r²SCAN run on PtRhVW (Pmmm) finished: lowest q = 0 optical phonon frequency ν_opt (minus sign if imaginary) = 106.8 cm^-1, λ = 0.351, electron mean free path at 300 K = 10.31 nm